Calculated properties

MoSi2 (space group I4/mmm), P migration by the interstitial mechanism, on the way P takes a site of Si and pushes that atom out; r2SCAN+rVV10 on rescaled r2SCAN geometries (remark: not checked against measurements); migration barrier for diffusion in three dimensions (without zero-point energy) 1.48 eV; migration barrier for diffusion in three dimensions (with zero-point energy from r2SCAN) 1.46 eV